DFT results

Compound & Space group & Case & Method & Remark & Result & experiment \\
\hline
Nb$_2$Co$_3$Cu & No. 166 & neutral V$_\text{Co}$, supercell size: 24 atoms & r²SCAN+rVV10 & doubtful: the cells may be in different spin or electronic states, so their differences needn't come from the stated change & electronic DOS in a window of about ±0.4 eV centered on the Fermi energy 0.992 states/eV per atom; net spin magnetisation per cell 20.36 μB & - \\
BaAgAsTe3 & P2_1/m & (110) face, 3.9 Å thin film & r2SCAN meta-GGA & - & surface energy σ 0.3 J m-2 & - \\
Sc$_2$ZrN$_3$ & No. 164 & - & r²SCAN+SOC & - & electronic DOS in a window of about ±0.4 eV centered on the Fermi energy 0.171 states/eV per atom & - \\
La$_2$Pd$_4$GaAl$_3$ & No. 21 & K$_\text{La}$, substituted fraction x = 1/6 & r2SCAN meta-GGA & - & cell length a 6.315 Å; b 6.274 Å; length of lattice vector c 9.976 Å; average distance from the dopant site to its 18 nearest neighbors 3.420 Å; relative change in volume per atom 0.366 % & - \\
CoCu$_2$ & No. 187 & (11$\bar{2}$0) surface, thickness t = 7.4 Å & EAM (force field) & - & surface energy σ 1.9 J m-2 & - \\
CsK$_2$ScP$_2$O$_8$ & No. 164 & neutral P$_\text{i}$, supercell size: 28 atoms & r2SCAN meta-GGA & - & largest atomic shift in the host crystal 1.165 Å & - \\
alpha-Y$_2$Si$_2$O$_7$ & No. 2 & neutral V$_\text{O}$ (site 10 of 14), 44 atoms per supercell, pure elements as reference & r2SCAN meta-GGA & - & ΔE$_f$ 6.2 eV & - \\
Ti$_2$Mo$_2$CN$_3$ & No. 156 & Nb$_\text{Ti}$ (next to 3 C and 3 N), substituted fraction x = 1/8 & PBEsol+DMFT & - & maximum dynamically screened moment of a d shell in the paramagnetic state 0.192 μB; largest instantaneous d-electron local moment 1.692 μB & - \\
CsRbTe3 & Cmc21 & - & PET-OMat-S (machine-learned potential) & - & Hill-averaged shear modulus G$_H$ 5.45 GPa; polycrystalline Young's modulus (Hill) 13.95 GPa; Poisson's ratio (Voigt–Reuss–Hill average) 0.281; speed of sound (longitudinal, polycrystalline) 2.027 km s⁻¹; polycrystalline transverse sound velocity 1.119 km s⁻¹; θ$_D$ from elastic constants 103.7 K & - \\
W$_2$NiP$_3$ & No. 12 & (1 0 0) surface, thickness t = 12.1 Å & PBEsol+DMFT & - & maximum dynamically screened moment of a d shell in the paramagnetic state 0.066 μB; largest instantaneous d-electron local moment 1.019 μB; effective mass enhancement 1.053 & - \\
BaOsF6 & R-3 & - & r²SCAN+D3(BJ)-ATM & - & highest spin magnetic moment among all atomic sites 1.211 μB & - \\
Ba2In2O5 & C2/m & Pb substituting for In, 1 in 8 & DFT (PBEsol) & doubtful: the moment doesn't fit the electron count, so bands are partly filled on this k-mesh & net spin magnetisation per cell 0.889 μB; highest spin magnetic moment among all atomic sites 0.187 μB & - \\
IrGe2 & Fm-3m & - & DFT (PBEsol) & - & electronic DOS in a window of about ±0.4 eV centered on the Fermi energy 0.440 states/eV per atom & - \\
cinnabar-type HgO & - & Ga$_\text{Hg}$, substituted fraction x = 1/12 & HSE06+D3(BJ) & - & calculated widest gap in the density of states around E$_F$ 1.413 eV; calculated ε(lowest unoccupied) − ε(highest occupied) 0.000 eV & undoped HgO (montroydite, Pnma): band gap = 1.9 eV \\
TaVMn & No. 74 & neutral Vac$_\text{Mn}$, 36 atoms per supercell, pure elements as reference & DFT (PBEsol) & - & ΔE$_f$ 3.0 eV & - \\
β-W & - & Li$_\text{W}$ (12-fold site), substituted fraction x = 1/32 & r2SCAN meta-GGA & - & cell length a 5.039 Å; average distance from the dopant site to its 12 nearest neighbors 2.793 Å; relative change in volume per atom -0.796 % & - \\
Cu$_2$RhSe$_4$ & No. 10 & - & GAM & - & electronic DOS in a window of about ±0.4 eV centered on the Fermi energy 0.521 states/eV per atom & - \\
Ba$_5$Ag & No. 123 & Mg$_\text{Ag}$, substituted fraction x = 1/4 & r2SCAN meta-GGA & - & cell length a 4.285 Å; length of lattice vector c 18.22 Å; average distance from the dopant site to its 8 nearest neighbors 3.670 Å; relative change in volume per atom 1.935 % & - \\
Ba$_3$SrO$_4$ & No. 65 & - & MACE-MPA-0 (machine-learned potential) & - & volume per atom 21 A^3/atom & - \\
MoSi2-type Cr$_2$Al & - & Nb$_\text{Al}$, substituted fraction x = 1/9 & MACE-MPA-0 (machine-learned potential) & - & energy of substitution 0.4 eV & - \\
Cs2SrCdCl6 & Fm-3m & neutral Cs vacancy, 30-atom cell & r²SCAN+D4 & - & net spin magnetisation per cell 1 μB; highest spin magnetic moment among all atomic sites 0.075 μB & - \\
BaTa$_2$O$_6$ & No. 12 & (0 1 0) surface, thickness t = 7.8 Å & r²SCAN+D3(BJ)-ATM & - & calculated band gap 4.2 eV & bulk BaTa2O6 (orthorhombic): band gap = 4.1 eV \\
PdNiCu & No. 107 & (1 1 0) surface, thickness t = 5.6 Å & EAM (force field) & - & surface energy σ 1.6 J m-2 & - \\
kawazulite (Bi$_2$Te$_2$Se) & - & Si$_\text{Bi}$, substituted fraction x = 1/14 & HSE06+D3(BJ) & - & calculated ε(lowest unoccupied) − ε(highest occupied) 0.000 eV & - \\
alpha-NiMoO$_4$ & - & Ti$_\text{Mo}$ (site 1 of 2), substituted fraction x = 1/4 & optB88-vdW & doubtful: it includes the strain energy of another functional's geometry & energy of substitution -1.0 eV & - \\
Si$_7$C$_2$Ge$_5$ & No. 5 & - & DFT-LDA & doubtful: it includes the strain energy of another functional's geometry & E$_{form}$ 0.1 eV per atom & - \\
Zr$_8$Ga$_4$CN$_3$ & No. 164 & neutral V$_\text{N}$ (site 1 of 2), supercell size: 48 atoms & TASK & - & electronic DOS in a window of about ±0.4 eV centered on the Fermi energy 0.358 states/eV per atom & - \\
CrPt$_3$ & No. 194 & (0001) surface, thickness t = 11.2 Å & PBEsol+DMFT & - & maximum dynamically screened moment of a d shell in the paramagnetic state 4.200 μB; largest instantaneous d-electron local moment 4.309 μB & - \\
NbWMo2Si2Ge6 & Imm2 & - & revTPSS & doubtful: it includes the strain energy of another functional's geometry & E$_{form}$ -0.4 eV per atom & - \\
AlGaSSe$_2$ & No. 9 & - & r2SCAN meta-GGA & - & B$_0$ 33 GPa & - \\
Y$_3$Cu & No. 123 & (1 1 0) surface, thickness t = 12.2 Å & r2SCAN meta-GGA & - & E$_{vac}$ − E$_F$ 2.9 eV & - \\
BaZn3Ga4 & P4/mmm & Cd substituting for Ga, 1 in 16 & BEEF-vdW & - & electronic DOS in a window of about ±0.4 eV centered on the Fermi energy 0.408 states/eV per atom & - \\